Simulation summary

[r²SCAN] Mg5ZnO6 (P-6m2), at 4 GPa: volume change = -2.593 %
[HSE06+D3] S2Sb2Se (R-3m), at 3 GPa: volume change = -7.622 %
[r²SCAN] As2CsK2Rb3 (P3m1), at 2 GPa: volume change = -11.15 %
[HSE] MgPb4S5 (R-3m), at 1 GPa: volume change = -1.574 %
[r²SCAN] La4Mg3Ga (R-3m), at 3 GPa: volume change = -6.843 %
[r²SCAN] MgSbSr (I4/mmm), at 2 GPa: volume change = -4.403 %
[r²SCAN] BaZrN2 (P4/nmm), at 4 GPa: volume change = -3.440 %
[r²SCAN] CuPt-ordered AlInP2 (R3m), at 6 GPa: volume change = -6.414 %
[r²SCAN] PdNi2Sn4 (R-3m), at 12 GPa: volume change = -8.352 %
[r²SCAN] Ag2Hf (P4/nmm), at 5 GPa: volume change = -4.067 %
[r²SCAN] Mg2ZnN2 (I4/mmm), at 8 GPa: volume change = -5.712 %
[r²SCAN] HIOSr (P6_3mc), at 3 GPa: volume change = -7.285 %
[r²SCAN] Al2LaPt2Sc (P-3m1), at 12 GPa: volume change = -9.689 %
[r²SCAN] MgZn2O3 (P3m1), at 20 GPa: volume change = -10.43 %
[r²SCAN] BaMg2N2 (P-3m1), at 3 GPa: volume change = -2.982 %
[HSE] In2N4ScY (I4/mmm), at 4 GPa: volume change = -2.023 %